Computed values

tetragonal Pt₄Au in #87 was studied in HISS (remark: doubtful: it relaxed to a cell whose proportions differ from the given one's by over 8%), where its electronic density of states near the Fermi level (within about 0.4 eV) equals 0.515 states/eV per atom.

orthorhombic Ti₂WMoS₂Se₆ in #25 (biaxially strained by +2% in the (010) plane) was studied in HISS+SOC, where its electronic density of states near the Fermi level (within about 0.4 eV) equals 0.239 states/eV per atom.

triclinic ZrSn₃Te₅Se₃ in #1 was studied in hybrid DFT (HSE06), where its electronic density of states near the Fermi level (within about 0.4 eV) equals 0.377 states/eV per atom.

tetragonal Hf₂Ge in #140 was studied in DFT (PBEsol), where its electronic density of states near the Fermi level (within about 0.4 eV) equals 0.440 states/eV per atom.

Within r²SCAN+rVV10, tetragonal TaCr₂ in #141 is found to have an electronic density of states near the Fermi level (within about 0.4 eV) of 0.961 states/eV per atom.

Within r²SCAN+SOC, orthorhombic Y₃LuZr₂P₆ in #38 is found to have an electronic density of states near the Fermi level (within about 0.4 eV) of 0.262 states/eV per atom and an E_mix (ref. Y₂ZrP₃ and Lu₂ZrP₃, both I4/mmm) of 3.805 meV/atom.

Within r²SCAN+rVV10, Mg4Mn4Si3Ge in I4mm (+0.5% uniaxial strain along [110]) (remark: not the ground state) is found to have an electronic density of states near the Fermi level (within about 0.4 eV) of 0.508 states/eV per atom, a spin polarisation in the vicinity of the Fermi level of -16.85 %, a largest atomic spin magnetic moment of 2.631 μB, a ΔE vs. the undeformed cell of 0.210 meV/atom and a uniaxial stress (tension positive) of 0.647 GPa.

orthorhombic CdPbGeO₄ in #26 (biaxially strained by -0.8% in the (100) plane) was studied in DFT (LDA), where its electronic density of states near the Fermi level (within about 0.4 eV) equals 0.133 states/eV per atom.

Sc5FeSe6 in P-31m was studied in PBEsol+SOC (remark: not the ground state), where its electronic density of states near the Fermi level (within about 0.4 eV) equals 0.653 states/eV per atom, its largest atomic spin magnetic moment equals 2.559 μB and its magnitude of the largest atomic orbital magnetic moment equals 0.120 μB.

La3YSc4Sb4 in I4mm (+3.6% shear strain between [001] and [100]) was studied in rev-vdW-DF2, where its electronic density of states near the Fermi level (within about 0.4 eV) equals 1.185 states/eV per atom.

Within DFT (LDA), YZn2AlGa in F222 is found to have an electronic density of states near the Fermi level (within about 0.4 eV) of 0.241 states/eV per atom and an E_mix (ref. YZn₂Ga₂ and YZn₂Al₂, both I4/mmm) of -4.863 meV/atom.

Within hybrid DFT (HSE06), monoclinic Ta₂NbRu₆Pt₃ in #12 (at a pressure of 2 GPa) is found to have an electronic density of states near the Fermi level (within about 0.4 eV) of 0.469 states/eV per atom.

Within rMS-RPBEl, A15 V3Ir in Pm-3n is found to have an electronic density of states near the Fermi level (within about 0.4 eV) of 0.720 states/eV per atom.

Sc6OsRu3Au2 in I4mm was studied in DFT (PBEsol), where its electronic density of states near the Fermi level (within about 0.4 eV) equals 0.430 states/eV per atom, its Hill-averaged shear modulus GH equals 65.51 GPa, its VRH Young's modulus equals 171.2 GPa, its highest Gamma-point phonon wavenumber of the calculated cell equals 324.7 cm^-1, its E_mix (ref. Sc₃Ru₂Au and Sc₃Os₂Au, both P4/mmm) equals -1.023 meV/atom and its Poisson's ratio (Hill) equals 0.306.

Within HISS, trigonal Ga₆N₂P₃As in #156 (biaxially strained by +3% in the (0001) plane) is found to have an electronic density of states near the Fermi level (within about 0.4 eV) of 0.021 states/eV per atom, a ΔE vs. the undeformed cell of 21.75 meV/atom and an average in-plane stress (σxx + σyy)/2 (tensile > 0) of 6.401 GPa.

Within r²SCAN-L, monoclinic AgSe in #12 is found to have an electronic density of states near the Fermi level (within about 0.4 eV) of 0.415 states/eV per atom.

Within v2-sregTM, orthorhombic Sc₃Hf₂AlRh₆ in #71 (-3.6% equibiaxial strain in (010), other strain components zero) is found to have an electronic density of states near the Fermi level (within about 0.4 eV) of 0.587 states/eV per atom.

monoclinic W₂AlGaS₈ in #8 ([010], [100] shear strain component = +6.75%) was studied in DFT (PBEsol), where its electronic density of states near the Fermi level (within about 0.4 eV) equals 0.199 states/eV per atom, its ΔE vs. the undeformed cell equals 12.03 meV/atom and its shear stress τ equals 3.128 GPa.

tetragonal RuNi₂Al₃ in #123 was studied in DFT (r2SCAN), where its electronic density of states near the Fermi level (within about 0.4 eV) equals 0.365 states/eV per atom.

Within vdW-DF2, rhombohedral SrYAlGa₃ in #160 is found to have an electronic density of states near the Fermi level (within about 0.4 eV) of 0.559 states/eV per atom and an E_mix (ref. SrYAl₄ and SrYGa₄, both F4̄3m) of 0.741 meV/atom.

tetragonal Sc₆CoNi₃Zn₂ in #107 was studied in DFT (LDA), where its electronic density of states near the Fermi level (within about 0.4 eV) equals 0.715 states/eV per atom.

Within DFT (r2SCAN), cubic Pt₄AlGa₃Ge₄ in #215 (-1% [001] uniaxial strain) is found to have an electronic density of states near the Fermi level (within about 0.4 eV) of 0.291 states/eV per atom, a ΔE vs. the undeformed cell of 0.259 meV/atom and a uniaxial stress (tension positive) of -0.502 GPa.

hexagonal Ba₂Ga₃Si in #191 (-3% equibiaxial strain in (112̄0), other strain components zero) was studied in optB86b-vdW, where its electronic density of states near the Fermi level (within about 0.4 eV) equals 0.510 states/eV per atom.

Within r²SCAN+SOC, tetragonal MoPb₂ in #140 is found to have an electronic density of states near the Fermi level (within about 0.4 eV) of 0.565 states/eV per atom.